Computed values

Sb substituting for Ca in LiCa4B3N6 [Im-3m] (12.5% Sb) was studied in HSE06 (remark: doubtful: the moment doesn't fit the electron count, so bands are partly filled on this k-mesh), where its computed widest DOS gap near the Fermi level E_F equals 2.772 eV, its computed energy of the lowest unoccupied state relative to the highest occupied state equals 0.000 eV, its total magnetization of the cell equals 0.500 μB and its largest local spin magnetic moment μ_spin equals 0.159 μB. Within HSE06, the (110) surface plane of Ru2RhAl3 [P4/mmm, No. 123] (8.4-Å-thick slab) is found to have a workfunction of 4.74 eV. Within LDA, the (100) surface plane of GaAl2As3 [Cmc2_1, No. 36] (12.0-Å-thick slab) (remark: doubtful: it includes the strain energy of another functional's geometry) is found to have a surface energy σ of 0.83 J/m². Within PBEsol, the neutral V_N defect (site 1 of 2) in B5N2PAs2 [Cm, No. 8] (periodic cell with 30 atoms) is found to have a total magnetization of the cell of 1 μB and a largest local spin magnetic moment μ_spin of 0.104 μB.